Calculated properties

[HISS] W_Ga + H near the interface of amorphous Al₂O₃ on amorphous InGa₃Zn₂O₈, at a depth of 0.6 Å in amorphous InGa₃Zn₂O₈ from interface 1 (remark: one site in one model; shallow levels aren't counted; the passivant doesn't stay bonded at the defect; includes a wider rearrangement of the stack): stable charge across the gap of amorphous InGa3Zn2O8 = 4 e
[TASK] H interstitial near the amorphous HfO₂/amorphous InGa₃Zn₂O₈ interface, 3.4 Å from interface 2 in a-HfO₂, bonded to 1 O for q = +1 and to 2 Hf for q = -1 (remark: one site in one model; shallow levels aren't counted): stable charge across the gap of amorphous InGa3Zn2O8 = 1 e